Task: estimate the PBEsol ΔSCF on r²SCAN+rVV10 geometries result for a C atom (bonded to 3 H and C) of intact adsorbed BuNH2 on amorphous SiO2 with 4.1 F per nm² (coverage 0.69 per nm²) (remark: not checked against measurements; one small patch, and a learned potential made the glass; the surface is metastable, as it has a lower form).
Answer: core-level C 1s binding-energy shift (relative to C bonded to 3 H and C in gaseous BuNH2) 0.18 eV

Task: estimate the r²SCAN ΔSCF on r²SCAN+rVV10 geometries result for a C atom (in C8H25N4Sn; bonded to 3 H and N; 1.8 Å above the adsorbate-free surface's top heavy atom; one of 2 alike) of reacted Sn(NMe2)4 (turned into C8H25N4Sn (with H from the slab, on Hf and N)) on aminated monoclinic HfO₂(001) slab with 3.8 NH₂ and 3.8 OH per nm², both in bridge sites (adsorbed at a surface density of 0.95 × 10¹⁴ per cm²) (remark: not checked against measurements; the surface is metastable, as it has a lower form; other products may be lower).
Answer: C 1s CLS w.r.t. C coordinated to 3 H and 1 N in a free Sn(NMe2)4 molecule -0.54 eV, initial-state term of the carbon 1s core-level shift (CLS), taking carbon bonded to 3 H and N in an isolated Sn[N(CH₃)₂]₄ molecule as zero 0.64 eV and core-hole screening contribution to the carbon 1s shift relative to C bonded to 3 H and N in gaseous Sn(NMe2)4 -1.18 eV

Q: What does HSE06 ΔSCF on r²SCAN+rVV10 geometries give for a C atom (bonded to H and 2 C, and to N of the surface) of intact adsorbed Ru(EtCp)2 on bare β-Si3N4(0001) (coverage 0.67 per nm²) (remark: not checked against measurements; the surface is metastable, as it has a lower form; partly dissociated, with a bond stretched by over 18%)?
A: The core-level C 1s binding-energy shift (relative to C bonded to H, 2 C and Ru in gaseous Ru(EtCp)2, 1.43, 1.43 and 2.18 Å from its heavy neighbours) is 1.39 eV.

Task: estimate the r²SCAN ΔSCF on r²SCAN+rVV10 geometries result for a C atom (bonded to H, C and N; one of 2 alike) of intact adsorbed 1,3-dimethylimidazol-2-ylidene on hydroxylated anatase TiO2(001), with 4.7 terminal OH per nm² (coverage 0.78 per nm²) (remark: not checked against measurements; the real surface's full reconstruction is left out; at best metastable, as a reacted form is lower).
Answer: core-level C 1s binding-energy shift (relative to C bonded to H, C and N in gaseous IMe) 0.51 eV, initial-state part of the C 1s shift (relative to C bonded to H, C and N in gaseous IMe) 1.61 eV and final-state (screening) part of the C 1s shift (relative to C bonded to H, C and N in gaseous IMe) -1.10 eV

Task: estimate the r²SCAN ΔSCF on r²SCAN+rVV10 geometries result for a C atom (bonded to H and 2 C; one of 3 alike) of intact adsorbed pyridine on bare monoclinic ZrO2(-111) (coverage 0.75 per nm²) (remark: not checked against measurements).
Answer: C 1s XPS binding-energy shift relative to C bonded to H and 2 C in pyridine vapour, averaged over 3 such atoms 0.01 eV, initial-state part of the C 1s shift (relative to C bonded to H and 2 C in gaseous pyridine, a mean over 3 such atoms) 1.14 eV and final-state (screening) part of the C 1s shift (relative to C bonded to H and 2 C in gaseous pyridine, a mean over 3 such atoms) -1.13 eV

Q: What does r²SCAN ΔSCF on r²SCAN+rVV10 geometries give for a C atom (bonded to 3 H and Al) of intact adsorbed AlMeCl2 on p(2×2)-O/Ir(111) (0.25 ML, fcc hollow) (adsorbed at a surface density of 0.98 × 10¹⁴ per cm²) (remark: not checked against measurements; at best metastable, as a reacted form is lower)?
A: The core-level C 1s binding-energy shift (relative to C bonded to 3 H and Al in gaseous AlMeCl2, after adding the adsorbate-free surface's work function) is -1.94 eV, the initial-state part of the C 1s shift (relative to C bonded to 3 H and Al in gaseous AlMeCl2, after adding the adsorbate-free surface's work function) is -0.46 eV and the final-state (screening) part of the C 1s shift (relative to C bonded to 3 H and Al in gaseous AlMeCl2, after adding the adsorbate-free surface's work function) is -1.48 eV.